When the aqueous cleavage of the Ge-O bond of Ge(GeH3)3-OGeH3 (a cluster model of germanium's native oxide) by acid hydrolysis with H3O⁺ (plus 3 explicit H2O, etchant conc. 1 M, proceeding associatively) is calculated with r2SCAN-D4/SMD//B3LYP-D4 (remark: this method missed its lab check; rough, as its top isn't a saddle), the Gibbs energy barrier at 25 °C (largest rise from the reactants or any minimum reached first) is 43.1 kJ/mol and the log10 of the Eyring rate per bond in s⁻¹ (25 °C, 1 mol/L of etchant) is 5.2.
We ran rev-vdW-DF2 on SiH₄ on Ir(111) + 2.5 Me-amd/nm² precoverage (1.61 nm² cell, Me-amd: N,N'-dimethylacetamidinate) (remark: a pose with a barely broken bond is lower; an adsorbed state may be short-lived; only a state on top of the layer, and a chemisorbed one may have been missed; it may split as it lands) and found that its net Bader charge on the adsorbate is -0.01 e, its work function change on adsorption is 0.10 eV and its highest harmonic wavenumber of the adsorbate is 2173 cm-1.
When an O atom (bonded to 2 In, 1 Ga and 1 Zn; 2.96 Å from the defect) at interstitial H (charge +1; as a hydroxyl; nearest metals In at 2.5 Å, In at 2.6 Å, In at 2.8 Å, In at 2.9 Å and Ga at 3.1 Å) in In-Ga-Zn oxide (amorphous, 2:3:1 metal atomic ratio) is calculated with HSE06 on r2SCAN geometries (remark: such values missed their lab check; a learned potential made the glass), the quadrupole coupling C_Q of ¹⁷O is -1.39 MHz.
We ran ωB97X-D3(BJ) on the reactant complex of the gas-phase abstraction Cu(iPr-amd) + O → Cu(CH3CH(CH3)NC(CH2)NCH(CH3)CH3) + OH (triplet; iPr-amd: N,N'-diisopropylacetamidinate) and found that its entropy at 298 K and 1 bar relative to the separated reactants is -111.6 J/(mol K), its Cu-O distance (additional bond between the two reactants) is 1.76 Å, its Cu-O Mayer bond order (additional bond between the two reactants) is 1.12, its total Hirshfeld charge on the first reactant's atoms is 0.36 e and its net spin population on the first reactant's atoms is 0.86.